DFT-r2SCAN predicts that the (100) surface of PrNi4Ru in Cmmm has a surface energy of 1.98 J/m².

DFT-PBEsol gives the (110) surface of CaCdNb2O7 in Ima2 (remark: may be polar) a surface energy of 1.17 J/m².

DFT-r2SCAN gives the CSi3W2Zr3(11-20) surface in P6_3/mcm, no. 193 a surface energy of 2.14 J/m².

DFT-r2SCAN predicts that the (10-10) surface of V5Mn4Fe intermetallic in R-3m, no. 166 has a surface energy of 2.50 J/m².

DFT-r2SCAN gives the (100) surface of Cu2CdGe3S8 in C2 a surface energy of 0.33 J/m².

DFT-r2SCAN gives the (116) surface of yttrium nickel gallium germanide (YNiGa3Ge) in I4mm, no. 107 (NSP calculation) a surface energy of 1.00 J/m².

DFT-r2SCAN predicts that the (111) surface of hafnium tungsten oxide (Hf7WO16) in P1, no. 1 (remark: may be polar) has a surface energy of 1.49 J/m².

DFT-r2SCAN predicts that the (021) surface of Pd4Hg5Sb in Cmmm has a surface energy of 0.59 J/m².